Computed values

1. HfN [Fm-3m], Ag migration by the vacancy mechanism, on N's site, paired with a vacancy of N: r²SCAN Bader charge of Ag (in the lowest state) -1.52 e, magnetic moment of Ag (in the lowest state) 0.0 μB, relaxation volume (in the lowest state) 16.1 Å³, shortest Ag-Hf distance (in the lowest state) 2.48 Å, shortest Ag-N distance (in the lowest state) 3.22 Å
2. low-density non-crystalline InGaZnO4 (mass density 4.75 g/cm³), O atom (bonded to 3 In and 1 Ga; to 2 In and 1 Ga without the defect; 3.49 Å from the defect) at interstitial H (charge +1; as a hydroxyl; nearest metals Zn at 2.4 Å, Ga at 2.5 Å, Ga at 2.6 Å, In at 2.8 Å and In at 3.0 Å): LAK on r2SCAN geometries (remark: such values missed their lab check; a learned potential made the glass; includes a lasting rearrangement of the glass) quadrupole coupling C_Q of ¹⁷O -2.87 MHz
3. pristine W(110), reaction MoCp2H2 → C10H11Mo* + H* (by C-H scission; MoCp2H2 = bis(cyclopentadienyl)dihydridomolybdenum) at a full inhibitor layer of acetylacetone (enol) (bound by Hacac → C5H7O2* + ½ H2; 2.7 per nm²), cell footprint 1.48 nm², gas pressure set to 10 Pa: transition-state theory on optB88-vdW//r2SCAN+rVV10 (remark: not checked against measurements; assumes that the H is carried off; the inhibitors move aside, over an unknown barrier; with estimated vibrations) log10 of the net rate per site in s⁻¹, ignoring competing reactions (150 °C) -25.7, log10 of the net rate per site in s⁻¹, ignoring competing reactions (250 °C) -21.0, log10 of the net rate per site in s⁻¹, ignoring competing reactions (350 °C) -17.8
4. formation of neutral [Ce(OH)3(H2O)3] plus H2O and H⁺ from the [Ce(OH)2(H2O)5]⁺ cation in water: r2SCAN-D4/SMD//B3LYP-D4 with no outer waters and a literature proton hydration energy (remark: the same calculation in ωB97M-V/SMD missed its lab check; the method's mean absolute error on like measurements is 4.0 log units; Ce's f orbital was held fixed, which can move it by several kJ/mol) pKa at 25 °C 12.1